crystal	system	functional	result
individual Sr atom on free-standing graphene with a pore-6 defect (six atoms of one ring removed) and 6 O substitutionals on the rim sites	in its adsorbed configuration	r2SCAN+rVV10	net atomic charge of Sr from Bader analysis 1.38 e; shortest Sr-O distance 2.79 angstrom
Sr/1H-TaS2 monolayer with one upper-face S monovacancy (one Sr atom, no substrate)	as adsorbed, incident from above	rev-vdW-DF2	net atomic charge of Sr from Bader analysis 1.54 e; Hirshfeld spin population of Sr, N↑ − N↓ 0.00 Bohr magnetons; net spin magnetization 0 Bohr magnetons; shortest Sr-S distance 2.83 angstrom